Simulation summary

r2SCAN run on Ni4Sc4Ge7(211) slab [I4/mmm], without spin polarization finished: γ_surf = 1.4 J/m2
rev-vdW-DF2 run on HfZr2Se6 [P-3m1] finished: total magnetic moment per atom = 0.0 μB/atom
r²SCAN+rVV10 run on Ge3Te4 [R-3m], temperature: 300 (remark: without scattering by electrons; metallic, and in good metals electrons carry most of the heat; the lattice part leaves out scattering by electrons, so may be too high) finished: r2SCAN-BTE phonon thermal conductivity at 300 K, maximised over all directions = 2.23 W/m-K, isotropic average of the lattice thermal conductivity tensor at 300 K without isotopic disorder (phonon Boltzmann equation, r2SCAN meta-GGA) = 1.70 W/m-K, r2SCAN phonon thermal conductivity in the a direction at 300 K from Boltzmann transport theory = 2.23 W/m-K, b-axis κ_l at T = 300 K obtained by solving the BTE with the r²SCAN functional = 2.23 W/m-K, c-axis phonon thermal conductivity κ_ph at T = 300 K (Boltzmann transport equation, r²SCAN meta-GGA) = 0.60 W/m-K
r2SCAN run on ω-hafnium(20-21) slab finished: γ_surf = 2.0 J/m2
r2SCAN run on Pd5P2 [C2/c] finished: atomic volume = 15 Å^3/atom
r2SCAN run on MoSi2-type Al2Fe finished: D_calc = 4.81 g/cm³, E_hull (compound itself excluded from the hull) = -21 meV per atom, crystal binding energy relative to isolated atoms = 4.21 eV per atom, DOS(E_F) = 0.01 per eV per atom
r2SCAN run on CrFeY2O6 [P21/c] finished: formation energy per atom = -3.0 eV per atom
r2SCAN run on La2Sc2Si2O [I4/mmm] finished: total magnetic moment per atom = 0.2 μB/atom
perturbation theory (r²SCAN) run on In2Ga3As3S3 [P31m], temperature: 900, bands: hse06, carriers: electrons, doping: 19 finished: high-frequency dielectric constant ε_∞ used in the AMSET calculation = 8.2
r2SCAN run on TiFe2Si [Fm-3m] finished: total magnetic moment per atom = 0.0 μB/atom
r²SCAN+U run on V2HfO6 [Pmn21] finished: maximum atomic magnetic moment μ_max = 0.81 μ_B, saturation magnetisation μ_0M_s = 0.24 T, energy by which FM order is favored over the best competing order = 12 meV per magnetic atom
r2SCAN run on InTh2(112) slab [I4/mcm] finished: electron work function = 3.4 eV
PBEsol run on SnV3 [Cmcm] finished: formation energy per atom = -0.1 eV per atom [observed: SnV3 (cubic, Pm-3n): formation enthalpy = -66.9 kJ/mol (298 K)]
r²SCAN, from the Fermi surface run on Ti3AlN4 [Pm-3m] finished: average plasma frequency = 6.63 eV
Boltzmann equation in r²SCAN run on Ga4Ba3O9 [P-1] finished: relative coherence contribution to the lattice thermal conductivity at 300 K (BTE, r2SCAN) = 24.46 %, r2SCAN anisotropy ratio (max/min) of the lattice thermal conductivity κ_L at 300 K = 1.25, lowest directional κ_L at 300 K (r2SCAN) = 1.38 W/m-K, mean fractional phonon linewidth ⟨Γ/ω⟩ at T = 300 K from r²SCAN = 3.1 %, mean κ_lat at T = 300 K obtained by solving the phonon Boltzmann equation with r2SCAN force constants = 1.51 W/m-K
r2SCAN run on CoNb2 [I4/mcm] finished: D_calc = 8.80 g/cm³, E_hull (compound itself excluded from the hull) = -6 meV per atom, crystal binding energy relative to isolated atoms = 5.93 eV per atom, DOS(E_F) = 0.83 per eV per atom
r2SCAN run on ZnCdSe2 [P-4m2] finished: formation energy per atom = -0.8 eV per atom
r²SCAN+rVV10 run on Sb2AsTe [P-3m1] finished: formation energy per atom = 0.0 eV per atom
r2SCAN run on Ba2CuScO4 [P4/mmm] finished: shear modulus μ = 39 GPa, Young's modulus E = 103 GPa
Boltzmann equation in PET-MAD, on a structure that the potential relaxed and DFT didn't run on AlScCO [P63mc], temperature: 300 finished: wave-like tunneling fraction of κ_L at 300 K from the Boltzmann transport equation with a machine learning potential = 0.64 %, relative weight of the four-phonon channel in the scattering of phonons that carry heat, from MLIP-based Boltzmann transport at 300 K = 3.2 %, phonon mean free path at which the normalized cumulative κ_L reaches 0.5 (BTE with an MLFF, T = 300 K) = 52.6 nm, MLIP lattice thermal conductivity in the a direction at 300 K from the phonon BTE = 27.10 W/m-K, lattice thermal conductivity along the b axis at 300 K from the Boltzmann transport equation with a machine-learning potential = 27.10 W/m-K, lattice thermal conductivity along the c axis at 300 K (BTE, MLIP) = 22.55 W/m-K
r2SCAN run on Y2CF2 [P-3m1] finished: shear modulus μ = 75 GPa, Young's modulus E = 187 GPa
Boltzmann equation in r²SCAN, with In's mass set to 45 run on wolframite indium tantalate [P2/c], temperature: 300, mass of: In, mass: 45.0 finished: coherence fraction κ_C/(κ_P + κ_C) at 300 K from r2SCAN BTE calculations with one element's mass modified = 2.94 %, four-phonon contribution to the total scattering rate of heat-carrying phonons at 300 K with one element's mass modified (BTE, r2SCAN) = 3.8 %, mean free path Λ_50 at which the normalized cumulative κ_lat reaches 0.5 (r²SCAN BTE, one element's mass modified, T = 300 K) = 60.7 nm, BTE-calculated LTC along the a axis at 300 K using r2SCAN with one element assigned a different mass = 12.10 W/m-K, κ_l,b (300 K, BTE, r2SCAN, mass substitution on one element) = 9.07 W/m-K, κ_ph ∥ c (300 K, phonon BTE, DFT-r2SCAN, modified mass for one element) = 15.77 W/m-K
r2SCAN run on InPd2Se3 [P-3m1] finished: bulk modulus B_0 = 56 GPa
r2SCAN run on AlIr3Sc2(010) slab [Cmmm] finished: electron work function = 4.2 eV